Calculated properties

formula & space group & system & theory & remark & total EPC strength λ & mean free path l$_{e}$ of conduction electrons at 300 K [nm] \\
\hline
W₂NbTiN₄ & #38 & - & r²SCAN & - & 0.323 & 7.708 \\
ScZrAl$_{4}$ & No. 216 & - & GGA-PBEsol & - & 0.112 & 14.41 \\
BaSrGaGe & Amm2 & - & r²SCAN & doubtful & 0.340 & 4.030 \\
W$_{2}$PtIr & No. 38 & on the lattice of W2PtAg & r²SCAN & doubtful: the k-mesh, or the interpolation on it, may be too coarse & 1.013 & 2.086 \\
Nb$_{3}$W$_{5}$ & No. 25 & - & r²SCAN & - & 0.718 & 2.943 \\
Rh$_{3}$Pt & No. 65 & - & GGA-PBEsol & - & 0.395 & 6.531 \\
LaPdGa & No. 12 & - & r²SCAN & - & 0.667 & 3.451 \\
Mo$_{2}$Ru$_{2}$CN & No. 6 & - & r²SCAN & - & 0.492 & 4.251 \\
Ti$_{3}$InN & No. 47 & - & r²SCAN & - & 0.422 & 3.337 \\
rutile RuO$_{2}$ & - & +1.5% uniaxial strain along [100] & GGA-PBEsol & - & 0.947 & 4.341 \\
Si$_{3}$C & No. 31 & -0.5% biaxial strain in the (100) plane & GGA-PBEsol & doubtful & 0.335 & 10.81 \\
CaCu5 & F-43m & - & r²SCAN & - & 0.394 & 8.290 \\
ZrRh & No. 62 & on the lattice of ZrAl & GGA-PBEsol & - & 0.507 & 3.864 \\
NbTi$_{3}$C$_{4}$ & No. 65 & - & GGA-PBEsol & - & 0.399 & 8.564 \\
Y$_{2}$CoSn$_{3}$ & No. 8 & - & r²SCAN & - & 0.491 & 3.364 \\
SrAg$_{2}$GaSn & No. 44 & - & r²SCAN & - & 0.633 & 5.085 \\